DFT results

1. TaAs (I4_1md, No. 109), vanadium substitutional on Ta, 1 out of 18: HSE06 (remark: doubtful: it includes the strain energy of another functional's geometry) substitution energy 0.50 eV
2. CdCN2 (R-3m), Zr substituting for Cd, 1 in 8: r²SCAN (remark: doubtful) substitution energy -1.08 eV
3. SnGe3Si6 (I-4m2), In substituting for Si (next to 2 Ge and 2 Si), 1 in 30: SCAN+rVV10 (remark: doubtful: it includes the strain energy of another functional's geometry) substitution energy 0.76 eV
4. K2SrSnCl6 (R3, No. 146), Ba substitutional on K (site 2 of 2), 1 out of 6: AM05 (remark: doubtful: it includes the strain energy of another functional's geometry) substitution energy -0.40 eV
5. InRhF6 (R-3, No. 148), Mn substitutional on Rh, 1 out of 4: WC (remark: doubtful: it includes the strain energy of another functional's geometry) substitution energy -3.29 eV
6. MoSeTe (Imm2, No. 44), S substitutional on Se (site 2 of 2), 1 out of 8: HSE06 (remark: doubtful: it includes the strain energy of another functional's geometry) substitution energy -0.27 eV
7. alpha-cristobalite GeO2 (P41212), Nb substituting for Ge, 1 in 8: LDA (remark: doubtful: it includes the strain energy of another functional's geometry) substitution energy -1.74 eV
8. Na10SrSn12 (I-43m, No. 217), In substitutional on Sn, 1 out of 24: r²SCAN (remark: doubtful) substitution energy 0.74 eV
9. OsCl4 (Cmmm, No. 65), vanadium substitutional on Os, 1 out of 6: rVV10 substitution energy -3.54 eV
10. Hf8CN5 (P1, No. 1), O substitutional on N (site 4 of 5), 1 out of 10: r²SCAN substitution energy -1.43 eV
11. SiO2 (P1), H substituting for O (site 3 of 8), 1 in 32: HSE06 (remark: doubtful: it includes the strain energy of another functional's geometry) substitution energy 6.65 eV
12. rhombohedral graphite (C) (R-3m, No. 166), substitutional Se dopant, 1 out of 50: rVV10 (remark: doubtful: a reported test of magnetic order or of stability may not show what is said of it) substitution energy 5.61 eV
13. Cu3Au-type PtCu3, Rh substitutional on Pt, 1 out of 8: HSE06 substitution energy 0.97 eV
14. ordered Hf0.2Zr0.6Ti0.2N (I4mm, No. 107), F substitutional on N (next to 4 Hf and 2 Zr), 1 out of 25: BEEF-vdW substitution energy 0.57 eV
15. Cu2HfSe3 (P-1), Cl substituting for Se (next to 3 Cu and 3 Hf), 1 in 12: HSE06 (remark: doubtful: it includes the strain energy of another functional's geometry) substitution energy 1.15 eV
16. AlB3P3As (Pm, No. 6), Se substitutional on As, 1 out of 8: optB88-vdW (remark: doubtful: it includes the strain energy of another functional's geometry) substitution energy 1.09 eV
17. Sn3Ge3Se4Te2 (Cm, No. 8), I substitutional on Te (next to 4 Ge and 2 Sn), 1 out of 6: LDA (remark: doubtful) substitution energy 0.08 eV
18. Hf5Pd3 (P4/mmm, No. 123), Ni substitutional on Pd (site 1 of 2), 1 out of 12: r²SCAN substitution energy 0.82 eV
19. A15 Ti3Ir (Pm-3n), Rh substituting for Ir, 1 in 8: PBEsol substitution energy 0.58 eV
20. Ba2Au6ZnGa (R-3m, No. 166), Al substitutional on Ga, 1 out of 4: PET-MAD-S 1.6 (machine-learned potential) substitution energy -0.40 eV
21. Ca2Mg3Ag (P6_3/mmc, No. 194), Pb substitutional on Ag, 1 out of 6: LDA (remark: doubtful: it includes the strain energy of another functional's geometry) substitution energy -0.64 eV
22. Cd7Se2Te5 (R3m, No. 160), Zn substitutional on Cd (site 4 of 7), 1 out of 21: HSE06 (remark: doubtful: it includes the strain energy of another functional's geometry) substitution energy 0.15 eV
23. ZrNbO4F (P222_1, No. 17), N substitutional on O (next to 1 Nb), 1 out of 16: PBEsol substitution energy 5.33 eV
24. IrNiSi (F-43m, No. 216), Sb substitutional on Si, 1 out of 8: rev-vdW-DF2 (remark: doubtful: it includes the strain energy of another functional's geometry) substitution energy 2.24 eV
25. TiMnCoSn (F-43m, No. 216), Mo substitutional on Mn, 1 out of 8: LDA (remark: doubtful: it includes the strain energy of another functional's geometry) substitution energy 1.01 eV
26. ordered PbS0.4Te0.6 (C2/m, No. 12), As substitutional on Te (site 1 of 2), 1 out of 9: HSE06 (remark: doubtful: it includes the strain energy of another functional's geometry) substitution energy 1.54 eV
27. thortveitite (Sc2Si2O7) (C2/m), Br substituting for O (site 3 of 3), 1 in 21: MACE-MPA-0 (machine-learned potential) substitution energy 4.66 eV
28. La2Pd3Si3 (Pmmn), Ag substituting for Pd (site 1 of 3), 1 in 12: r²SCAN substitution energy 1.28 eV
29. β-K2SO4-type Ba2SiO4, Cr substitutional on Si, 1 out of 4: HSE06 substitution energy 3.65 eV
30. Ba3NiO4 (R-3c), La substituting for Ba, 1 in 12: r²SCAN substitution energy -1.67 eV
31. ScPt2Ga7 (Fmmm), Si substituting for Ga (12-fold site), 1 in 21: MS-PBEl (remark: doubtful: it includes the strain energy of another functional's geometry) substitution energy 0.76 eV
32. Ag6InSb (P4/mmm, No. 123), Au substitutional on Ag (next to 8 Ag, 2 In and 2 Sb), 1 out of 24: HSE06 substitution energy -0.12 eV